one-shot HSE06 on r2SCAN+rVV10 orbitals and geometries run on unsupported orthorhombic GeO2(110) film (α-PbO2 type, Pbcn, 3 cation layers), indexed with a = 4.3 Å, b = 5.3 Å, c = 4.8 Å, no adsorbates (remark: this method missed its lab check; the k-mesh can miss a band edge) finished: ionisation energy (from the bulk band edge, mean of both faces) = 9.11 eV